Simulation summary

At the HSE06 level, CdHgSe2 [P4/mmm] (at 1.5 GPa) shows a calculated energy band gap of 0.0 eV.
According to CAM-B3LYP, orthorhombic Ca1 F5 Ni1 [Immm, No. 71] has a calculated energy band gap of 6.5 eV.
According to LAK, TaNbN2 [Pmma] has a calculated energy band gap of 0.0 eV.
At the rSCAN level, monoclinic Al3 Ga2 P5 [Cm, No. 8] (+1.5% uniaxial strain parallel to [100]) shows a calculated energy band gap of 1.9 eV.
At the HSEsol level, Rb2SI4 [I4/mmm] shows a calculated energy band gap of 2.4 eV.
According to HSE06, SrMoS4 [I41/amd] (+3% biaxial strain in the (001) plane) has a calculated energy band gap of 2.0 eV.
At the r²SCAN+SOC level, tetragonal Mo1 Nb2 Pt1 [P4/mmm, No. 123] shows a calculated energy band gap of 0.0 eV.
At the HLE17 level, CaMn2O8 [P-3m1] shows a calculated energy band gap of 1.6 eV.
At the LDA level, tetragonal Pb3 Se2 Sn1 Te2 [P4/mmm, No. 123] (+1.5% uniaxial strain parallel to [110]) shows a calculated energy band gap of 0.0 eV.
At the r²SCAN+SOC level, tetragonal Pd1 Ti1 [P4/mmm, No. 123] shows a calculated energy band gap of 0.0 eV.
At the WC level, rhombohedral Ag2 Al1 Cu1 Sc4 [R-3m, No. 166] shows a calculated energy band gap of 0.0 eV.
According to HSE06, Cu2ZnY2S5 [Cm] has a calculated energy band gap of 2.2 eV.